Computed values

Compound  Space group  Case  Method  Work function [eV]
V4Co5  I4/mmm  (110) surface, 10.7 Å film  GAM  4.40
La3Si2C2  I4/mmm  (100) face, film thickness 9.5 Å  r²SCAN+SOC  3.24
NbW3Mo8  Cmmm  (010) face, film thickness 9.4 Å  vdW-DF  3.72
Si5C3  P3m1  (11-20) face, film thickness 4.8 Å  DFT-PBEsol  4.57
FeNi3P2  C2/c  (110) face, film thickness 13.5 Å  DFT-r2SCAN  4.78
HfAuAl  P63/mmc  (11-20) face, film thickness 4.4 Å  SCAN+rVV10  4.68
Ta8Rh  I4/mmm  (110) face, film thickness 13.6 Å  DFT (LDA)  4.60
ordered TiIn0.5Al0.5  P4/mmm  (110) face, film thickness 6.1 Å  DFT-r2SCAN  4.16